Task: estimate the DFT (r2SCAN) result for Fe4Co5 [I4/mmm].
Answer: E_form -0.16 eV atom⁻¹

Task: estimate the N12 result for tetragonal LaAg2AlPb [I4_1/amd] (remark: doubtful: it includes the strain energy of another functional's geometry).
Answer: E_form -0.29 eV atom⁻¹